Calculated properties

| crystal | system | theory | remark | result |
|---|---|---|---|---|
| HNMe2 adsorbed on bare GaAs(110) | molecular adsorption, coverage 0.74 nm⁻² | HSE06-D3//r²SCAN+rVV10 | the same calculation in r2SCAN+rVV10 missed its lab check | E_ads (negative for stable adsorption) -1.55 eV |
| Mo(CO)6 adsorbed on silanol-terminated α-cristobalite SiO2(101), 4.9 single (non-geminal) silanols per nm² | molecular adsorption, coverage 0.61 nm⁻² | rev-vdW-DF2//r²SCAN+rVV10 | the same calculation in r2SCAN+rVV10 missed its lab check | E_ads (negative for stable adsorption) -0.43 eV |
| Ta(NtBu)(NEt2)3 adsorbed on hydroxylated anatase TiO2(001), with 4.7 terminal OH per nm² | molecular adsorption, coverage 0.39 nm⁻² | ωB97M-V//r²SCAN+rVV10 | not checked against measurements; the real surface's reconstruction is left out; at best metastable, as a reacted form is lower in r2SCAN+rVV10 | E_ads (negative for stable adsorption) -1.39 eV |
| AlCl3 on the bare NiAl(110) surface | molecular adsorption, coverage 1.08 nm⁻² | vdW-DF2 | the same calculation in r2SCAN+rVV10 missed its lab check; counts from the monomer, though the vapour can be largely dimers | E_ads (negative for stable adsorption) -1.01 eV |
| imidazole adsorbed on TiN(111), with a full layer of O in the places of the next N, and H on one O in three | molecular adsorption, coverage 1.08 nm⁻² | r²SCAN+rVV10 | not checked against measurements; an idealized termination | E_ads (negative for stable adsorption) -0.80 eV |
| HCN adsorbed on Si/Ti-terminated C54-TiSi2(131) (axes a < b < c) | - | r²SCAN+rVV10//rev-vdW-DF2 | the same calculation in rev-vdW-DF2 missed its lab check; the surface itself rearranges | adsorption energy (negative values indicate binding) -2.20 eV; formation energy w.r.t. CH4(g) + NH3(g) + H2(g) 1.38 eV |
| 1,2,4-triazole adsorbed on bare Mo(110) | molecular adsorption, coverage 0.89 nm⁻² | rev-vdW-DF2 | the same calculation in r2SCAN+rVV10 missed its lab check | E_ads (negative for stable adsorption) -2.12 eV |
| NH3 adsorbed on Ir(111) | - | r²SCAN+rVV10//rev-vdW-DF2 | the same calculation in rev-vdW-DF2 missed its lab check | adsorption energy (negative values indicate binding) -1.48 eV |